DFT results

fluorinated ($\bar{1}$11) face of monoclinic-phase HfO$_2$ carrying 18.3 fluorine atoms per square nanometer, C atom (bonded to H and 2 O) of intact adsorbed HCOOH, coverage 0.76 per nm²
functional: HSE06 ΔSCF on r²SCAN+rVV10 geometries
remark: not checked against measurements; the surface is metastable, as it has a lower form; a bond of the surface opens; less sure, as electrons probably drifted into a level that the hole pulls down
core-level C 1s binding-energy shift (relative to C bonded to H and 2 O in gaseous HCOOH): 0.91 eV

(101) surface of α-cristobalite SiO$_2$ with a single-silanol density of 4.9 nm⁻², Ru atom (in C7H11Ru; bonded to 5 C, and to 2 O of the surface) of the adsorbed product of the step O-H* + Ru(EtCp)(dmpd) → O-Ru(dmpd)* + EtCpH (dmpd = 2,4-dimethylpentadienyl), coverage 0.61 per nm²
functional: r²SCAN ΔSCF on r²SCAN+rVV10 geometries
remark: not checked against measurements; the product may have lower forms; less sure for a transition metal in a compound
core-level Ru 3d5/2 binding-energy shift (relative to Ru bonded to 10 C in gaseous Ru(EtCp)(dmpd)): 0.93 eV
initial-state part of the Ru 3d5/2 shift (relative to Ru bonded to 10 C in gaseous Ru(EtCp)(dmpd)): 1.10 eV
final-state (screening) part of the Ru 3d5/2 shift (relative to Ru bonded to 10 C in gaseous Ru(EtCp)(dmpd)): -0.17 eV

slab model of the tetragonal Hf$_{0.5}$Zr$_{0.5}$O$_2$ (100) surface (P42/nmc, free-standing, 16 cation layers), indexed on a 3.6 × 3.6 × 5.2 Å cell, Hf and Zr in alternate planes, bare
functional: r²SCAN+rVV10
remark: not checked against measurements; the k-mesh can miss a band edge
ionisation energy (mean of both faces): 5.87 eV
electron affinity (mean of both faces): 1.89 eV
calculated band gap (counting any surface states): 4.0 eV

α-Al$_2$O$_3$ (0001) (hydroxylated, bridging OH: 15.3 nm⁻²), surface Al atom (bonded to 5 O; 1.3 Å below the adsorbate-free surface's top heavy atom) beside the adsorbed product of the step OH* + CF3COOH → O2CCF3* + H2O, coverage 0.73 per nm²
functional: r²SCAN ΔSCF on r²SCAN+rVV10 geometries
remark: its lab check passed, but had no case like this; its calibration, in a metal, may not carry over; the product may have lower forms
core-level Al 2p3/2 binding energy (from the vacuum level of the adsorbate-free surface, calibrated to one measured line): 77.92 eV

CHCHCH(a) → CHCHC(a) + H(a) on the Si-terminated (112) face of the tetragonal polymorph of WSi$_2$
functional: r²SCAN+rVV10//rev-vdW-DF2
remark: not checked against measurements
reaction energy (each species adsorbed separately): -0.54 eV

amorphous Si2N2O with 1.7 NH2, 3.4 OH and 3.4 NH per nm², reaction N-H* + GeCl4 → N-GeCl3* + HCl, 1.18 nm² cell
functional: r²SCAN+rVV10
remark: this method missed its lab check on barriers; its edge-sharing tetrahedra may be unusually reactive; one patch of a glass that a learned potential made; the slab has a lower form
transition-state energy (relative to the separated reactants): -0.03 eV

4H-SiC [P6$_3$mc], boron at the silicon position paired with the hydrogen interstitial (B$_{Si}$–H$_{i}$), in its lowest form at each charge
functional: HSE
remark: not checked against measurements
relaxation volume (charge -1, Fermi level at the valence band top): -0.5 Å³
relaxation volume (charge -1, Fermi level at the conduction band bottom): -0.8 Å³
slope of the formation energy with tensile biaxial strain in the (001) plane (charge -1, Fermi level at the valence band top): 209 meV/%
slope of the formation energy with tensile strain under uniaxial stress along [100] (charge -1, Fermi level at the valence band top): 83 meV/%

gaseous SiHMe(OEt), name: ethoxohydrido(methyl)silicon
functional: ωB97M-V without VV10//ωB97X-D3(BJ)
remark: not checked against measurements
mean static electronic polarizability: 11.4 Å³

gaseous MoCpBr2, name: dibromo(cyclopentadienyl)molybdenum
functional: binary-encounter-Bethe (BEB) theory on Hartree-Fock orbitals with an ωB97M-V threshold
remark: not checked against measurements; Hartree-Fock's electronic state may differ from DFT's
electron-impact ionization rate coefficient (Maxwellian electrons, kT = 2 eV): 9.4e-16 m³/s
electron-impact ionization rate coefficient (Maxwellian electrons, kT = 3 eV): 6.6e-15 m³/s
electron-impact ionization rate coefficient (Maxwellian electrons, kT = 5 eV): 3.8e-14 m³/s
electron-impact ionization rate coefficient (Maxwellian electrons, kT = 10 eV): 1.8e-13 m³/s

one HF molecule on free-standing graphene with a divacancy whose 4 rim atoms are replaced by O
functional: rev-vdW-DF2 on r²SCAN+rVV10 geometries
remark: r2SCAN+rVV10 missed its lab check on the few such cases measured
adsorption energy (in its physisorption well, negative if bound): -0.300 eV

gas-phase reaction Sr(iPr-amd)2 + H2O → Sr(OH)(iPr-amd) + HiPr-amd, iPr-amd: N,N'-diisopropylacetamidinato
functional: ωB97M(2)//PBE0-D3(BJ)
remark: not checked against measurements
reaction enthalpy at 298 K: 39.2 kJ/mol

wurtzite AlN alloyed with Zn and V at 8.33% and 4.17% of the cation sites, respectively, stress-free, one quasi-random Al42Zn4V2N48 cell, lowest unconstrained path found for polarization reversal in 48 formula units
functional: r²SCAN+rVV10
remark: not checked against measurements
switching barrier: 87.9 meV per formula unit